Q: What does r2SCAN meta-GGA give for TiMoN (Pmn2_1)?
A: The volume is 12 Å³/atom.

Task: estimate the HSE06 hybrid DFT result for Zn2Ga2Sn (P-3m1) (remark: doubtful: it relaxed to a cell whose proportions differ from the given one's by over 8%).
Answer: density of states within about 0.2 eV of the Fermi level 0.386 states/eV per atom

Q: What does HSE06 hybrid DFT give for W5Ti3 (P-4m2)?
A: The volume is 16 Å³/atom.

Task: estimate the DFT-LDA result for Mg2AuSn (P4/mmm) (remark: doubtful).
Answer: density of states within about 0.2 eV of the Fermi level 0.311 states/eV per atom

Q: What does GFN1-xTB (tight binding) give for fluorite-type cobalt disilicide (Fm-3m) (+3% biaxial strain in the (110) plane)?
A: The energy relative to the unstrained cell is 12.63 meV/atom and the mean in-plane stress, positive in tension is 4.529 GPa.

Q: What does LC-ωPBE give for SiBiSe3 (P-31m)?
A: The calculated band gap is 5.1 eV.

Task: estimate the HISS result for Sc2CH2 (P-3m1).
Answer: calculated band gap 0.0 eV

Q: What does r2SCAN meta-GGA give for CaYC4 (Cmmm) (+2% uniaxial strain along [001])?
A: The lattice constant a is 5.263 Å, the lattice constant b is 6.254 Å, the lattice constant c is 5.386 Å, the density is 3.316 g/cm³, the mean distance to the nearest neighbour is 1.679 Å and the shortest distance from Y to its first shell of neighbours is 2.487 Å.

Q: What does PET-OMat-S (machine-learned potential) give for FePtNi2 (F222)?
A: The highest zone-centre vibration of the computed cell is 261.2 cm⁻¹.

Task: estimate the GGA-PBEsol result for TiZrSi2 (C2/m).
Answer: density of states within about 0.2 eV of the Fermi level 0.536 states/eV per atom, mean Fermi velocity 4.413 10⁵ m/s, Drude plasma energy (mean over directions) 5.274 eV and resistivity times mean free path, ρλ (mean over directions) 10.67 10⁻¹⁶ Ω m²

Task: estimate the LDA (VWN) result for Ag3Pd (I4/mmm).
Answer: density of states within about 0.2 eV of the Fermi level 0.293 states/eV per atom and mean Fermi velocity 10.09 10⁵ m/s

Task: estimate the r2SCAN meta-GGA result for AlB2PAs2 (Imm2) (+3.6% uniaxial strain along [010]).
Answer: longest distance from Al to its first shell of neighbours 2.466 Å and mean transverse strain -0.666 %